crystal & system & method & remark & result \\
\hline
amorphous InGaZnO_x (In/Ga/Zn molar ratio 2/2/1) & O atom (neighbours Ga at 1.84 Å (which has 4 O), Ga at 1.90 Å (5 O), In at 2.34 Å (6 O)), undefected host, quenched structure no. 1 & HSE06 ΔSCF on r2SCAN geometries & not checked against measurements; a learned potential made the glass & O 1s BE shift vs. mean O BE of the defect-free film 0.45 eV \\
am-InGaZnO$_4$ & O atom (neighbours Ga at 1.90 Å (which has 4 O), In at 2.13 Å (5 O), In at 2.14 Å (5 O); 2.67 Å from the defect) at an O vacancy (charge 0; the missing O was bonded to 1 In, 1 Ga and 1 Zn; nearest metals In at 1.8 Å, Zn at 1.9 Å, Ga at 2.3 Å, In at 2.9 Å and In at 3.5 Å) & LAK ΔSCF on r2SCAN geometries & not checked against measurements; a learned potential made the glass & O 1s BE shift vs. mean O BE of the defect-free film 0.31 eV \\
α-quartz SiO$_2$ & Si$_\text{i}$ center, charge +4, atom: O with 3 Si at 1.73 to 1.80 Å, 1.8 Å from the defect & HSE06 ΔSCF on r2SCAN geometries & such values missed their lab check; an unsure alignment & O 1s binding energy shift with respect to the pristine bulk 5.45 eV \\
model 2 of the SiO$_2$/Si(001) interface & O atom (bonded to 2 Si at 1.61 to 1.65 Å with an angle of 138°; 2.4 Å from the defect's centre; 0.3 Å into the amorphous SiO2 from the interface) at an O vacancy with added H (charge 0; spin moment 1 μB; 1.1 Å into the Si from the interface) in a stack & HSE06 ΔSCF & atoms' shifts narrowly missed their lab check; one small model of the interface; the mean of any spin-split line; the passivant doesn't stay bonded at the defect & O 1s core-electron binding energy shift (ΔCEBE), zeroed at the interior average of the amorphous SiO$_2$ film without the defect -0.93 eV \\
bare (010) surface of NiSi (space group Pnma, b < a and b < c) & O atom (in O3Ru; bonded to Ru, and to Si of the surface) of reacted RuO4 (split into O3Ru (on Ni and Si) and O (on Si)), θ = 0.89 nm⁻² & r2SCAN ΔSCF on r2SCAN+rVV10 geometries & not checked against measurements; the thin slab distorts; the surface is metastable, as it has a lower form; other products may be lower & O 1s CLS vs. Ru-bonded O in gas-phase RuO$_4$ (WF of the adsorbate-free surface added) -5.50 eV; O 1s BE shift, initial-state part (adsorbate-free surface WF added, reference: O bonded to Ru in gas-phase RuO$_4$) -2.96 eV; final-state contribution to the O 1s core-level shift relative to O bonded to Ru in gas-phase RuO$_4$, with the work function of the adsorbate-free surface added -2.54 eV \\